DFT results

Calculations on Fe<sub>i</sub> in wurtzite GaN (in the lowest-energy configuration along its migration path) with r2SCAN (remark: a rival form or path lies close; not checked against measurements) yield a relaxation volume (charge +1, Fermi level at the valence band top) of 15.7 Å³ and a relaxation volume (charge +1, Fermi level at the conduction band bottom) of 21.4 Å³.
With r2SCAN, we obtain for F<sub>O</sub>-Zn<sub>Ga</sub> in beta-Ga<sub>2</sub>O<sub>3</sub> in C2/m, monoclinic (ground-state structure at each charge state q) (remark: not checked against measurements) a relaxation volume (charge 0) of 2.8 Å³, a slope of the formation energy with tensile biaxial strain in the (001) plane (charge 0) of -45 meV/% and a slope of the formation energy with tensile strain under uniaxial stress along [100] (charge 0) of -1 meV/%.
Calculations on Ag<sub>Ga</sub> in zinc-blende GaP in F-43m, cubic (ground-state structure at each charge state q) with HSE06 (remark: not checked against measurements) yield a relaxation volume (charge -2, Fermi level at the valence band top) of 5.3 Å³, a relaxation volume (charge -2, Fermi level at the conduction band bottom) of 11.7 Å³, a slope of the formation energy with tensile biaxial strain in the (001) plane (charge -2, Fermi level at the valence band top) of -33 meV/% and a slope of the formation energy with tensile strain under uniaxial stress along [110] (charge -2, Fermi level at the valence band top) of -16 meV/%.
With r2SCAN, we obtain for Ca<sub>Al</sub>-V<sub>Al</sub> in α-Al<sub>2</sub>O<sub>3</sub> (ground-state structure at each charge state q) (remark: not checked against measurements) a relaxation volume (charge -3, Fermi level at the valence band top) of 18.1 Å³ and a relaxation volume (charge -3, Fermi level at the conduction band bottom) of -5.7 Å³.
With r2SCAN, we obtain for one Cl atom captured by the Ti monovacancy in titanium silicide (Ti<sub>5</sub>Si<sub>3</sub>) in P6<sub>3</sub>/mcm, hexagonal (lowest-energy Ti site, Cl coordinated by 5 Ti) (remark: rough, from a coarse k-mesh) a relaxation volume of 7.9 Å³.
With r2SCAN, we obtain for Br trapped at a vacancy of Al in Ru2Al3 in I4/mmm (the lowest of the inequivalent Al sites, Br next to 5 Ru and 5 Al) (remark: rough, from a coarse k-mesh) a relaxation volume of 5.7 Å³.
With HSE06, we obtain for As<sub>i</sub> in c-BN (in the lowest-energy configuration along its migration path) (remark: a rival form or path lies close; not checked against measurements) a relaxation volume (charge -1, Fermi level at the valence band top) of 24.0 Å³ and a relaxation volume (charge -1, Fermi level at the conduction band bottom) of 23.4 Å³.
With DD-r2SCAN, we obtain for Mg<sub>Hf</sub>-Sr<sub>Hf</sub> in hafnium zirconium oxide (HfZrO<sub>4</sub>) in Pc, monoclinic (ordered alloy, ground-state structure in each charge state) (remark: not checked against measurements) a relaxation volume (charge 0) of 11.8 Å³, a slope of the formation energy with tensile biaxial strain in the (001) plane (charge 0) of -71 meV/% and a slope of the formation energy with tensile strain under uniaxial stress along [100] (charge 0) of -8 meV/%.
Calculations on Sn<sub>Zn</sub>-V<sub>Zn</sub> in sphalerite (ZnS) (in the lowest-energy configuration along its migration path) with PBEsol (remark: a rival form or path lies close; not checked against measurements) yield a relaxation volume (charge 0) of 1.0 Å³.
With DD-r2SCAN, we obtain for Al<sub>Hf</sub>-Nb<sub>Hf</sub> in monoclinic HfO<sub>2</sub> (ground-state structure at each charge state q) (remark: the pair may not be bound; not checked against measurements) a relaxation volume (charge -2, Fermi level at the valence band top) of 0.7 Å³ and a relaxation volume (charge -2, Fermi level at the conduction band bottom) of -1.8 Å³.
With DD-r2SCAN, we obtain for Hf<sub>Al</sub>-N<sub>i</sub> in wurtzite AlN (ground-state structure at each charge state q) (remark: not checked against measurements) a relaxation volume (charge -2, Fermi level at the valence band top) of 17.3 Å³, a relaxation volume (charge -2, Fermi level at the conduction band bottom) of 3.2 Å³, a slope of the formation energy with tensile biaxial strain in the (001) plane (charge -2, Fermi level at the valence band top) of -692 meV/%, a slope of the formation energy with tensile strain under uniaxial stress along [100] (charge -2, Fermi level at the valence band top, minimum over orientations) of -270 meV/% and a slope of the formation energy with tensile strain under uniaxial stress along [100] (charge -2, Fermi level at the valence band top, maximum over orientations) of -198 meV/%.
Calculations on Si<sub>As</sub>-V<sub>As</sub> in ZB GaAs (ground-state structure at each charge state q) with HSE06 (remark: the pair may not be bound) yield a relaxation volume (charge -2, Fermi level at the valence band top) of -26.3 Å³, a relaxation volume (charge -2, Fermi level at the conduction band bottom) of -63.8 Å³, a slope of the formation energy with tensile biaxial strain in the (001) plane (charge -2, Fermi level at the valence band top, minimum over orientations) of 42 meV/%, a slope of the formation energy with tensile biaxial strain in the (001) plane (charge -2, Fermi level at the valence band top, maximum over orientations) of 324 meV/%, a slope of the formation energy with tensile strain under uniaxial stress along [110] (charge -2, Fermi level at the valence band top, minimum over orientations) of 14 meV/% and a slope of the formation energy with tensile strain under uniaxial stress along [110] (charge -2, Fermi level at the valence band top, maximum over orientations) of 166 meV/%.
Calculations on In<sub>Ge</sub>-S<sub>Ge</sub> in diamond-cubic Ge in Fd-3m, cubic (ground-state structure at each charge state q) with DD-r2SCAN yield a relaxation volume (charge -1, Fermi level at the valence band top) of 13.1 Å³, a relaxation volume (charge -1, Fermi level at the conduction band bottom) of 5.3 Å³, a slope of the formation energy with tensile biaxial strain in the (001) plane (charge -1, Fermi level at the valence band top, minimum over orientations) of -98 meV/%, a slope of the formation energy with tensile biaxial strain in the (001) plane (charge -1, Fermi level at the valence band top, maximum over orientations) of -38 meV/%, a slope of the formation energy with tensile strain under uniaxial stress along [110] (charge -1, Fermi level at the valence band top, minimum over orientations) of -99 meV/% and a slope of the formation energy with tensile strain under uniaxial stress along [110] (charge -1, Fermi level at the valence band top, maximum over orientations) of 3 meV/%.
With HSE06, we obtain for Pd<sub>Zn</sub> in wurtzite ZnO (ground-state structure at each charge state q) (remark: not checked against measurements) a relaxation volume (charge -1, Fermi level at the valence band top) of 6.0 Å³, a relaxation volume (charge -1, Fermi level at the conduction band bottom) of 3.4 Å³, a slope of the formation energy with tensile biaxial strain in the (001) plane (charge -1, Fermi level at the valence band top) of -89 meV/%, a slope of the formation energy with tensile strain under uniaxial stress along [100] (charge -1, Fermi level at the valence band top, minimum over orientations) of -50 meV/% and a slope of the formation energy with tensile strain under uniaxial stress along [100] (charge -1, Fermi level at the valence band top, maximum over orientations) of -13 meV/%.
Calculations on Cl on O's site next to Na on Cu's site in Cu2O in Pn-3m (in its lowest form at each charge) with DD-r2SCAN (remark: not checked against measurements) yield a relaxation volume (charge +1, Fermi level at the valence band top) of 25.8 Å³, a relaxation volume (charge +1, Fermi level at the conduction band bottom) of 29.1 Å³, a slope of the formation energy with tensile biaxial strain in the (001) plane (charge +1, Fermi level at the valence band top, minimum over orientations) of -53 meV/%, a slope of the formation energy with tensile biaxial strain in the (001) plane (charge +1, Fermi level at the valence band top, maximum over orientations) of -47 meV/%, a slope of the formation energy with tensile strain under uniaxial stress along [110] (charge +1, Fermi level at the valence band top, minimum over orientations) of -23 meV/% and a slope of the formation energy with tensile strain under uniaxial stress along [110] (charge +1, Fermi level at the valence band top, maximum over orientations) of -7 meV/%.
With DD-r2SCAN, we obtain for Ge on Si's site next to interstitial Li in α-quartz SiO2 in P3221 (in its lowest form at each charge) (remark: not checked against measurements) a relaxation volume (charge +1, Fermi level at the valence band top) of 6.5 Å³, a relaxation volume (charge +1, Fermi level at the conduction band bottom) of 27.2 Å³, a slope of the formation energy with tensile biaxial strain in the (001) plane (charge +1, Fermi level at the valence band top) of -33 meV/%, a slope of the formation energy with tensile strain under uniaxial stress along [100] (charge +1, Fermi level at the valence band top, minimum over orientations) of -23 meV/% and a slope of the formation energy with tensile strain under uniaxial stress along [100] (charge +1, Fermi level at the valence band top, maximum over orientations) of -2 meV/%.
Calculations on interstitial S in Ni2Si in Pnma (another low site, S next to 4 Ni and 2 Si, host Si displaced off the lattice sites, 1.04 Å from the nearest ideal Si site) with r2SCAN (remark: rough, from a coarse k-mesh) yield a relaxation volume of 21.4 Å³.
With r2SCAN (VASP), we obtain for As_C at the ISF on the (111) plane in C in Fd-3m, cubic (q = 0, impurity together with the carrier it contributes, as at high dopant concentration) a relaxation volume (far from the fault) of 12.0 Å³.
Calculations on Au<sub>Si</sub>-O<sub>i</sub> in diamond cubic Si (ground-state structure at each charge state q) with HSE06 yield a relaxation volume (charge 0) of 13.7 Å³, a slope of the formation energy with tensile biaxial strain in the (001) plane (charge 0, minimum over orientations) of -165 meV/%, a slope of the formation energy with tensile biaxial strain in the (001) plane (charge 0, maximum over orientations) of 15 meV/%, a slope of the formation energy with tensile strain under uniaxial stress along [110] (charge 0, minimum over orientations) of -142 meV/% and a slope of the formation energy with tensile strain under uniaxial stress along [110] (charge 0, maximum over orientations) of 7 meV/%.
Calculations on F<sub>i</sub> in wurtzite BeO (in the lowest-energy configuration along its migration path) with HSE06 (remark: a rival form or path lies close; not checked against measurements) yield a relaxation volume (charge +1, Fermi level at the valence band top) of 12.6 Å³ and a relaxation volume (charge +1, Fermi level at the conduction band bottom) of 20.6 Å³.
Calculations on Ge on Zr's site next to Nb on Zr's site in monoclinic ZrO2 in P21/c (in its lowest form at each charge) with r2SCAN (remark: not checked against measurements) yield a relaxation volume (charge +1, Fermi level at the valence band top) of -7.7 Å³, a relaxation volume (charge +1, Fermi level at the conduction band bottom) of -7.6 Å³, a slope of the formation energy with tensile biaxial strain in the (001) plane (charge +1, Fermi level at the valence band top) of 301 meV/% and a slope of the formation energy with tensile strain under uniaxial stress along [100] (charge +1, Fermi level at the valence band top) of 91 meV/%.
With r2SCAN, we obtain for He<sub>i</sub> in zirconium nitride (ZrN) in Fm-3m, cubic (lowest-energy site, He coordinated by 4 N and 4 Zr) (remark: rough, from a coarse k-mesh) a relaxation volume of 5.1 Å³.
Calculations on Si migration by the vacancy mechanism in TiSi2 in Cmcm (self-diffusion, axes a < c < b) with r2SCAN yield a relaxation volume (in the lowest state) of -3.3 Å³ and a relaxation volume (at the transition state) of -4.9 Å³.
Calculations on C interstitial migration in nickel silicide (NiSi) in Pnma, orthorhombic (highest-energy TS for 3D migration, C coordination: 3 Si + 3 Ni) with r2SCAN (remark: rough, from a coarse k-mesh) yield a relaxation volume of 7.1 Å³.